Calculated properties

HISS gives Pb on Hf's site in monoclinic HfO2 in P21/c (net spin 0 μB at charge 0 and 1 μB at charge -1) (remark: one charge is never the lowest (negative U); the host also self-traps holes; such barriers missed their lab check, and real ones can be far lower) a ΔE<sub>b</sub> for hole capture, q = -1 (classical, from potential energy curves along the configuration coordinate) of 1.82 eV and a ΔE<sub>b</sub> for h⁺ capture (Marcus), initial charge state -1 of 1.41 eV.

DD-r²SCAN gives Br<sub>O</sub> in alpha-aluminium oxide in R-3c (total spin moment of 1 μB in the +2 charge state and 0 μB in the +1 charge state, with a metastable structure in the +2 charge state) (remark: one charge is never the lowest (negative U); the carrier changes its orbital on the way; one vibration describes it poorly; from an extrapolated curve; such barriers missed their lab check, and real ones can be far lower) a ΔE<sub>b</sub> for hole capture, q = +1 (classical, from potential energy curves along the configuration coordinate) of 0.01 eV.

r2SCAN gives a vacancy of O next to interstitial H in β-Ga2O3 in C2/m (on the O site with 4 Ga neighbours at a mean 2.01 Å, net spin 0 μB at charge +3 and 1 μB at charge +2, in a metastable form at charge +2) (remark: one charge is never the lowest (negative U); the pair isn't bound at some charges; the host also self-traps holes; such barriers missed their lab check, and real ones can be far lower) a ΔE<sub>b</sub> for hole capture, q = +2 (classical, from potential energy curves along the configuration coordinate) of 1.46 eV.

DD-r²SCAN predicts that S<sub>O</sub>–V<sub>O</sub> in alpha-quartz silicon dioxide in P3<sub>2</sub>21 (total spin moment of 1 μB in the -1 charge state and 0 μB in the -2 charge state, with a metastable structure in the -1 charge state) (remark: the same atoms are lower as another defect; it has rearranged away from the named sites; one vibration describes it poorly; the carrier changes its orbital on the way; such barriers missed their lab check, and real ones can be far lower) has a classical electron trapping barrier from configuration-coordinate potential energy curves, defect charge -1 before capture of 0.30 eV and a non-radiative electron-capture barrier by Marcus theory, starting from charge state -1 of 0.14 eV.

HISS gives W<sub>Ga</sub> in wurtzite gallium(III) nitride (total spin moment of 0 μB in the +3 charge state and 1 μB in the +2 charge state) (remark: from an extrapolated curve; such barriers missed their lab check, and real ones can be far lower) a classical electron trapping barrier from configuration-coordinate potential energy curves, defect charge +3 before capture of 1.06 eV.

HISS gives Ir on In's site in zinc-blende InP in F-43m (net spin 0 μB at charge +2 and 1 μB at charge +1) (remark: from an extrapolated curve; such barriers missed their lab check, and real ones can be far lower) a classical electron trapping barrier from configuration-coordinate potential energy curves, defect charge +2 before capture of 1.43 eV.

DD-r²SCAN predicts that Pt on Hf's site in HfZrO4 in Pc (net spin 0 μB at charge -2 and 1 μB at charge -3, in a metastable form at charge -2) (remark: it has rearranged away from the named sites; one charge is never the lowest (negative U); the host also self-traps holes; such barriers missed their lab check, and real ones can be far lower) has a ΔE<sub>b</sub> for hole capture, q = -3 (classical, from potential energy curves along the configuration coordinate) of 2.10 eV and a ΔE<sub>b</sub> for h⁺ capture (Marcus), initial charge state -3 of 0.95 eV.

r2SCAN predicts that S<sub>O</sub> in bixbyite indium sesquioxide (total spin moment of 1 μB in the +1 charge state and 0 μB in the 0 charge state) (remark: one charge is never the lowest (negative U); such barriers missed their lab check, and real ones can be far lower) has a classical electron trapping barrier from configuration-coordinate potential energy curves, defect charge +1 before capture of 0.01 eV.